## rhombohedral Hf2Mo2C3 [#160]
r2SCAN results
density of states within about 0.4 eV of the Fermi level: 0.419 states/eV per atom

## rock-salt ZrN [Fm-3m], P substituting for N, 1 in 16
PBE results
density of states within about 0.4 eV of the Fermi level: 0.314 states/eV per atom